- Rb3KCu2Sb2 (Pm): r2SCAN+rVV10 electron band mass 0.50 m_e
- SrGeN2 (I-42d): r2SCAN electron band mass 0.31 m_e